- amorphous InGaZnO4 of low density (4.75 g/cm³), O atom (bonded to 1 In, 1 Ga and 1 Zn; to 2 In, 1 Ga and 1 Zn without the defect; 2.68 Å from the defect) at interstitial H (charge -1; as a hydroxyl; nearest metals Ga at 2.5 Å, Zn at 2.5 Å, Ga at 2.9 Å, Zn at 2.9 Å and Zn at 3.2 Å): LAK on r2SCAN geometries (remark: such values missed their lab check; a learned potential made the glass; metals trap two of the electrons, and in HSE06 such forms are almost never as stable as charge +1; includes a lasting rearrangement of the glass) C_Q(¹⁷O) 4.52 MHz
- SiO2 on (110) silicon, Si dangling bond (backed by three Si, a centre of the Pb family) near the interface, 0.9 Å into the Si from interface 1, total charge 0, reaction: Si• + NH3 → Si-NH2 + H: r2SCAN+rVV10 (remark: one path at one site in one model; the released atom ends up bonded, not free; an end point may not be fully relaxed; not checked against measurements) E_FS relative to neutral DB + NH3(g) 0.13 eV
- Al2O3 (amorphous, 7.2 surface OH per nm²), C atom (bonded to 2 H and 2 C; C-C 1.52 to 1.53 Å) of intact adsorbed butanal, θ = 0.90 nm⁻²: PBEsol ΔSCF on r2SCAN+rVV10 geometries (remark: not checked against measurements; one small patch, and a learned potential made the glass; the surface is metastable, as it has a lower form) core-level C 1s binding-energy shift (relative to C bonded to 2 H and 2 C in gaseous butanal, 1.52 and 1.52 Å from its heavy neighbours) 0.15 eV
- V_O+H complex in a-InGaO with In:Ga = 1:2, total charge -1, r(Ga–H) = 1.54 Å, r(H···O) = 2.57 Å to the nearest O: r2SCAN (remark: a learned potential made the glass; this method's wavenumbers just missed their lab check) highest harmonic vibrational frequency of H 1993 cm-1, Bader charge on H -0.39 e